With DFT-r2SCAN, we obtain for VCo2Ga (space group Pm-3m, no. 221) (remark: doubtful: it includes the strain energy of another functional's geometry) an energy per atom referenced to the Fm-3m atomic arrangement of 76.14 meV atom⁻¹. With SevenNet-0 (machine-learned potential), we obtain for LaSc2O4 (space group Cmcm, no. 63) an E_form of -3.3 eV/atom. With DFT (LDA), we obtain for La3S4 (space group I-43d) an electronic density of states near the Fermi level (within about 0.4 eV) of 0.645 states/eV per atom. With PBEsol+D3(BJ), we obtain for C6H2B2Cl2S4 (space group P-1, no. 2) (at 2 GPa) (remark: doubtful) a reciprocal of the direction-averaged inverse hole effective mass of 0.891 mₑ. Calculations on Cd3Zn2Se3Te2 (space group Cm) (-2.25% uniaxial strain along [100]) with DFT-r2SCAN (remark: doubtful) yield a reciprocal of the direction-averaged inverse hole effective mass of 0.437 mₑ. With DFT (LDA), we obtain for a sheet of PbI2 a reciprocal of the direction-averaged inverse hole effective mass of 0.925 mₑ. Calculations on CuPtO3 (space group Cmmm) with PBEsol+SOC yield a calculated VBM–CBM gap of 0.0 eV. Calculations on LaNi2In (space group R-3m, no. 166) with SevenNet-l3i5 (machine-learned potential) yield a Voigt–Reuss–Hill shear modulus of 27.46 GPa, a Hill-averaged Young's modulus of 74.10 GPa, an energy per atom referenced to the Pmma structure of 57.54 meV atom⁻¹, a Poisson's ratio from the Hill-averaged bulk and shear moduli of 0.349, a polycrystalline longitudinal elastic wave velocity v_l of 3.933 km s⁻¹ and a transverse wave speed c_T in a polycrystalline solid of 1.892 km s⁻¹. Experiment gives unstrained PbO2 (phase not stated) a density of 9375 kg/m³ (tetragonal). Calculations on PbO2 (plumbic oxide) (space group Pnma, no. 62) (+3% uniaxial strain along [010]) with DFT-r2SCAN yield an a of 7.932 angstrom, a cell parameter along the b axis of 3.627 angstrom, a c of 5.646 angstrom, a density of 9.780 g/cm³, a mean distance to the closest neighbouring atom of 2.200 angstrom and a shortest Pb nearest-neighbour distance of 2.200 angstrom. Calculations on Rb2TiF5 (space group P4/mmm, no. 123) with SevenNet-l3i5 (machine-learned potential) yield a Voigt–Reuss–Hill shear modulus of 8.14 GPa, a Hill-averaged Young's modulus of 21.32 GPa, an elastic stiffness coefficient c11 of 29.33 GPa, an elastic stiffness coefficient c12 of 4.19 GPa, an elastic stiffness coefficient c13 of 9.48 GPa and an elastic stiffness coefficient c33 of 85.24 GPa. Calculations on LaZrCo2Ge2 (space group P-3m1, no. 164) with vdW-DF2 yield a cell volume per atom of 20 A^3/atom. With DFT-PBEsol, we obtain for CaAlSbS (space group R3m, no. 160) a cell volume per atom of 30 A^3/atom.